Q: What does r2SCAN with a full core hole give for an O atom (neighbours Zn at 1.91 Å (which has 4 O), In at 2.10 Å (5 O), Zn at 2.10 Å (4 O), In at 2.22 Å (5 O)) in InGaZnO4 in a low-density amorphous state at 5.24 g/cm³ (defect-free quenched configuration #4, spectral broadening 1 eV, measured ZnO peak used as the energy calibration standard) (remark: not checked against measurements; a learned potential made the glass)?
A: The O K-edge XAS peak cross-section (1st of 3 peaks) is 1.05 Mb, the peak absorption cross section at the oxygen K edge (2nd peak out of 3) is 0.86 Mb and the peak absorption cross section σ_peak at the oxygen K edge (3rd peak out of 3) is 0.42 Mb.